Crystal  Symmetry  Case  Theory  Remark  Result
Ti2Pt6CuAg3  Cm  -  PBEsol+DMFT  -  maximum dynamically screened moment of a d shell in the paramagnetic state 0.099 μ_B; largest equal-time local magnetic moment of any d shell 1.558 μ_B; mass enhancement factor 1.060
MoVS2Se2  P-6m2  Sb substituting for Mo, 1 in 4  PBEsol+DMFT  -  maximum dynamically screened moment of a d shell in the paramagnetic state 0.666 μ_B; largest equal-time local magnetic moment of any d shell 1.892 μ_B
strontium iron niobate (Sr2FeNbO6)  P21/c  -  PBEsol+DMFT  not the ground state  maximum dynamically screened moment of a d shell in the paramagnetic state 4.676 μ_B; largest equal-time local magnetic moment of any d shell 4.707 μ_B
HfMoFe4  F-43m  Zr on the Hf site, site fraction 1/4  PBEsol+DMFT  -  maximum dynamically screened moment of a d shell in the paramagnetic state 1.004 μ_B; largest equal-time local magnetic moment of any d shell 2.075 μ_B
Sc2Ti2Sn2N  I4/mmm  -  PBEsol+DMFT  -  maximum dynamically screened moment of a d shell in the paramagnetic state 0.246 μ_B; largest equal-time local magnetic moment of any d shell 1.606 μ_B; mass enhancement factor 1.158
Mn7Fe  Fm-3m  neutral Mn vacancy (next to 12 Mn), 32-atom cell  PBEsol+DMFT  -  maximum dynamically screened moment of a d shell in the paramagnetic state 0.667 μ_B; largest equal-time local magnetic moment of any d shell 2.145 μ_B
MnPd3  P63/mmc  -  PBEsol+DMFT  -  maximum dynamically screened moment of a d shell in the paramagnetic state 4.114 μ_B; largest equal-time local magnetic moment of any d shell 4.193 μ_B
HfVPd3Te10  P1  -  PBEsol+DMFT  -  maximum dynamically screened moment of a d shell in the paramagnetic state 1.174 μ_B; largest equal-time local magnetic moment of any d shell 2.144 μ_B